DFT results

Within PBEsol, Fr2Na3Br5 [C2/m, No. 12] is found to have a Debye temperature from elastic wave velocities of 131.9 K.
Within PBEsol, CaMgAu2 [R-3m, No. 166] is found to have a Debye temperature from elastic wave velocities of 192.5 K.
Within HSE06, Ga4Si2SeS [I-4, No. 82] is found to have a Debye temperature from elastic wave velocities of 360.4 K.
LaFe2PN [Cmcm, No. 63] was studied in PBEsol, where its Debye temperature from elastic wave velocities equals 515.0 K.
Li6AsSb [P-6m2, No. 187] was studied in PBEsol, where its Debye temperature from elastic wave velocities equals 388.7 K.
Within PBEsol, K2PdS2 [Pbam, No. 55] is found to have a Debye temperature from elastic wave velocities of 249.6 K.
Within PBEsol, Hf3Pt2PdZnIn2 [Amm2] is found to have a Debye temperature from elastic wave velocities of 290.6 K.
Within PBEsol, LiAgGa2S4 [I-4, No. 82] is found to have a Debye temperature from elastic wave velocities of 292.5 K.
Within PBEsol, BaSr2Cu [R-3m, No. 166] is found to have a Debye temperature from elastic wave velocities of 110.8 K.
NaMg2AlSe2S2 [Fmm2, No. 42] was studied in r²SCAN, where its Debye temperature from elastic wave velocities equals 272.7 K.
Within PBEsol, HfTiNi2Si2 [R3m, No. 160] is found to have a Debye temperature from elastic wave velocities of 483.9 K.
K3ScH5F [P1, No. 1] was studied in PET-MAD-S 1.6 (machine-learned potential), where its Debye temperature from elastic wave velocities equals 291.0 K.
Within r²SCAN, BaSrCaPbSe4 [P2/m, No. 10] is found to have a Debye temperature from elastic wave velocities of 240.4 K.
Within HSE06, Ti10PdPt [C2/m, No. 12] is found to have a Debye temperature from elastic wave velocities of 373.3 K.
Ca6SiGeO2 [Fm-3m] was studied in LDA, where its Debye temperature from elastic wave velocities equals 520.0 K.
Within EAM (force field), Ag2Au6Al [Immm, No. 71] is found to have a Debye temperature from elastic wave velocities of 183.2 K.
Be2Ge2PAs3 [C2, No. 5] was studied in GAM, where its Debye temperature from elastic wave velocities equals 431.6 K.
Within SevenNet-0 (machine-learned potential), Co3SiGe3 [Cm, No. 8] is found to have a Debye temperature from elastic wave velocities of 321.2 K.
TaVFe [Imma] was studied in HSE06, where its Debye temperature from elastic wave velocities equals 363.0 K.
Ca2V2O7 [C2/m, No. 12] was studied in PBEsol, where its Debye temperature from elastic wave velocities equals 431.4 K.
Cs2K2HgSb2 [R-3m, No. 166] was studied in PBEsol, where its Debye temperature from elastic wave velocities equals 95.92 K.
CrMnIrSi [F-43m, No. 216] was studied in PBEsol (remark: doubtful), where its Debye temperature from elastic wave velocities equals 447.7 K.
ScInN2 [Pmc21, No. 26] was studied in PBEsol, where its Debye temperature from elastic wave velocities equals 392.5 K.
Within PBEsol, Al5P2As2Sb [R3m, No. 160] is found to have a Debye temperature from elastic wave velocities of 394.8 K.